Simulation summary

amorphous InGaZnO4 with a low mass density of 4.75 g cm⁻³, In atom (bonded to 5 O; 3.79 Å from the defect) at an O vacancy holding two H (charge 0; as two H on metals; the missing O was bonded to 2 In, 1 Ga and 1 Zn; nearest metals Zn at 2.0 Å, Ga at 2.4 Å, In at 2.5 Å, In at 2.5 Å and Ga at 3.3 Å)
functional: LAK on r2SCAN geometries
remark: such values missed their lab check, which had only other elements; a learned potential made the glass
¹¹⁵In quadrupole coupling C_Q (eQV_zz/h): 333 MHz

a-In2O3, In atom (bonded to 6 O; 2.90 Å from the defect) (the higher in coupling of 2 such) at interstitial H (charge -1; as a hydroxyl; nearest metals In at 2.9 Å, In at 2.9 Å, In at 2.9 Å, In at 3.0 Å and In at 3.0 Å)
functional: LAK on r2SCAN geometries
remark: such values missed their lab check, which had only other elements; a learned potential made the glass; it may ionize in a larger cell; metals trap two of the electrons, and in HSE06 such forms are almost never as stable as charge +1; includes a lasting rearrangement of the glass; the sign means little, as η is near 1
¹¹⁵In quadrupole coupling C_Q (eQV_zz/h): 220 MHz

amorphous In-Ga-Zn-O (In:Ga:Zn = 2:1:1), In atom (bonded to 6 O; 3.84 Å from the defect) at an O vacancy holding one H (charge -1; as H on metal; the missing O was bonded to 1 In, 1 Ga and 1 Zn; nearest metals Zn at 1.9 Å, In at 2.2 Å, Ga at 2.4 Å, Ga at 3.0 Å and Ga at 3.4 Å)
functional: HSE06 on r2SCAN geometries
remark: such values missed their lab check, which had only other elements; a learned potential made the glass; metals trap two of the electrons, and in HSE06 such forms are almost never as stable as charge +1; includes a lasting rearrangement of the glass
¹¹⁵In quadrupole coupling C_Q (eQV_zz/h): -267 MHz

amorphous In-Ga-Zn oxide (In:Ga:Zn = 10:1:1), In atom (bonded to 6 O; 3.59 Å from the defect) at an O vacancy holding one H (charge +1; as H on metal; the missing O was bonded to 2 In and 1 Ga; nearest metals Ga at 2.0 Å, In at 2.4 Å, In at 2.7 Å, In at 3.1 Å and In at 3.3 Å)
functional: DFT-r2SCAN
remark: such values missed their lab check, which had only other elements; a learned potential made the glass
¹¹⁵In quadrupole coupling C_Q (eQV_zz/h): -198 MHz
quadrupolar asymmetry parameter ηQ: 0.72

amorphous indium gallium oxide with an atomic In:Ga ratio of 3:1, In atom (bonded to 5 O at 2.02 to 2.35 Å), defect-free quenched configuration #1
functional: HSE06 on r2SCAN geometries
remark: such values missed their lab check, which had only other elements; a learned potential made the glass
¹¹⁵In quadrupole coupling C_Q (eQV_zz/h): -213 MHz

amorphous In-Ga-Zn-O (In:Ga:Zn = 4:2:3), In atom (bonded to 6 O at 2.14 to 2.32 Å), defect-free quenched configuration #1
functional: HSE06 on r2SCAN geometries
remark: such values missed their lab check, which had only other elements; a learned potential made the glass
¹¹⁵In quadrupole coupling C_Q (eQV_zz/h): 196 MHz

amorphous indium gallium oxide with an atomic In:Ga ratio of 1:5, In atom (bonded to 5 O; 3.77 Å from the defect) at an O vacancy holding one H (charge +1; as H on metal; the missing O was bonded to 1 In and 3 Ga; nearest metals Ga at 2.0 Å, In at 2.3 Å, Ga at 2.4 Å, Ga at 2.9 Å and In at 3.6 Å)
functional: DFT-r2SCAN
remark: such values missed their lab check, which had only other elements; a learned potential made the glass
¹¹⁵In quadrupole coupling C_Q (eQV_zz/h): 295 MHz
quadrupolar asymmetry parameter ηQ: 0.39

amorphous indium zinc oxide with an atomic In:Zn ratio of 5:1, In atom (bonded to 6 O; 2.61 Å from the defect) at interstitial H (charge +1; as a hydroxyl; nearest metals In at 2.4 Å, Zn at 2.5 Å, In at 2.6 Å, Zn at 2.9 Å and In at 3.2 Å)
functional: HSE06 on r2SCAN geometries
remark: such values missed their lab check, which had only other elements; a learned potential made the glass
¹¹⁵In quadrupole coupling C_Q (eQV_zz/h): 121 MHz